[HSE06] Os2Se5 (C2/m): mean atomic volume = 23.4 Å3/atom